Computed values

1. Si_i point defect near the SiO2-on-Si3N4 interface, located 2.4 Å from interface 1 within a-Si3N4, at q = +2 bonded to 2 N + 1 O + 1 Si, at q = -2 bonded to 2 N + 1 Si: hybrid DFT (HSE06) (remark: one site in one model; the glass itself may hold the carrier; includes a wider rearrangement of the stack; this method missed its lab check) E(+2/+1) − EV, with EV of amorphous Si3N4 0.83 eV, (+2/+1) charge transition level below the CBM of amorphous Si3N4 3.62 eV, E(+2/+1) − EV, with EV of amorphous SiO2 3.24 eV, (+2/+1) charge transition level below the CBM of amorphous SiO2 4.23 eV